{"formula": "Cu2 In2 Sb1(100) slab", "sg": "C2/m", "case": "12.9 Å thick layer", "xc": "TASK", "density of states within about 0.2 eV of the Fermi level [states/eV per atom]": 0.384}
{"formula": "La1 O3 Ti1", "sg": "C2/m", "xc": "HSE06", "remark": "doubtful: it includes the strain energy of another functional's geometry", "formation energy [eV per atom]": -3.33}
{"formula": "Au1 Sc1 Zn1", "sg": "P-62m", "xc": "PBEsol", "formation energy [eV per atom]": -0.65}
{"formula": "K2PtAs2", "sg": "Cmcm", "xc": "PET-OMAD-S (machine-learned potential)", "volume [Å³ per atom]": 27.1}
{"formula": "Ti6PdIn", "sg": "Pm-3", "case": "Au substituting for Pd, 1 in 4", "xc": "HSE06", "substitution energy [eV]": -0.03}
{"formula": "TiSTe", "sg": "P2/m", "case": "Se substituting for Te, 1 in 8", "xc": "LDA", "density of states within about 0.4 eV of the Fermi level [states/eV per atom]": 0.453}
{"formula": "Ge1 S1 Sn1 Te1", "sg": "Pm", "xc": "SCAN+rVV10", "hole mass (harmonic mean over directions) [m_e]": 0.254}
{"formula": "Fe1 N1 Ti3(110) slab", "sg": "Cmcm", "case": "8.6 Å thick layer", "xc": "r2SCAN+rVV10", "surface energy [J/m²]": 2.74}
{"formula": "Al3 As4 In2 P1", "sg": "I-4m2", "case": "point defect As_i×, 30 atoms per supercell", "xc": "HSE06", "calculated widest gap near the Fermi level [eV]": 0.780, "calculated gap between filled and empty levels [eV]": 0.000}
{"formula": "Ag1 Au1 La1 Y3", "sg": "I4/mmm", "xc": "r²SCAN", "bulk modulus [GPa]": 51}
{"formula": "Ba4Ir2O9", "sg": "P-3m1", "case": "As substituting for O (6-fold site), 1 in 18", "xc": "r²SCAN", "substitution energy [eV]": 3.70}
{"formula": "Ag1 In1 S3 Ti1", "sg": "Cmcm", "xc": "r2SCAN+D3(BJ)-ATM", "volume [Å³ per atom]": 21.3}
{"formula": "Cd2 Hg2 S3 Se2 Zn1", "sg": "Cm", "xc": "TM", "remark": "doubtful: it includes the strain energy of another functional's geometry", "energy of mixing from Cd2Hg2ZnS5 and Cd2Hg2ZnSe5 in the Cm structure [meV/atom]": -3.073}
{"formula": "Hf1 In6 Ti5(001) slab", "sg": "Immm", "case": "6.3 Å thick layer", "xc": "SevenNet-l3i5 (machine-learned potential)", "surface energy [J/m²]": 1.07}
{"formula": "Fe2 Ni1 Pt1", "sg": "I-4m2", "xc": "HSE06", "density of states within about 0.2 eV of the Fermi level [states/eV per atom]": 0.414, "spin polarisation near the Fermi level [%]": -55.41, "largest spin moment on one atom [μB]": 3.422}
{"formula": "Ag1 Al7", "sg": "P4/mmm", "case": "point defect Al_i×, 32-atom host supercell, Al-rich regime", "xc": "PBEsol", "remark": "doubtful", "formation energy [eV]": 2.16}
{"formula": "Y2Se3", "sg": "C2/c", "xc": "PBEsol", "bulk modulus [GPa]": 48}
{"formula": "As1 Hf2 P5 Y4", "sg": "C2/m", "xc": "r²SCAN", "mean distance from P to its 6 nearest neighbours [Å]": 2.754, "mean distance from As to its 6 nearest neighbours [Å]": 2.834}
{"formula": "C3 V4", "sg": "Cmmm", "case": "point defect C_i×, 28 atoms per supercell", "xc": "TM", "density of states within about 0.4 eV of the Fermi level [states/eV per atom]": 0.531}
{"formula": "Ba3 O1 Sn1", "sg": "Imma", "case": "point defect V_O×, 30 atoms per supercell", "xc": "MS-B86bl", "remark": "doubtful: the moment doesn't fit the electron count, so bands are partly filled on this k-mesh", "net spin moment of the cell [μB]": 1.108, "largest spin moment on one atom [μB]": 0.027}
{"formula": "Co3 Ni1 Ta4 Ti8", "sg": "I4/mmm", "xc": "EAM (force field)", "bulk modulus [GPa]": 125}
{"formula": "Ca1 Ir4 Si2", "sg": "P4_2/mnm", "case": "point defect V_Ir×, 28-atom host supercell, chemical potentials taken from the elemental phases", "xc": "r2SCAN+SOC", "formation energy [eV]": 1.81}
{"formula": "Ge3 La8 Se5", "sg": "R-3m", "case": "point defect V_Ge×, 32-atom host supercell, chemical potentials taken from the elemental phases", "xc": "r²SCAN", "formation energy [eV]": 2.89}
{"formula": "In6GaPAs6", "sg": "Cm", "case": "S substituting for As (site 2 of 6), 1 in 18", "xc": "r²SCAN", "lattice constant a [Å]": 7.378, "lattice constant b [Å]": 4.273, "lattice constant c [Å]": 24.45, "mean distance from the doped site to its 4 nearest neighbours [Å]": 2.650, "change in volume per atom [%]": 0.376}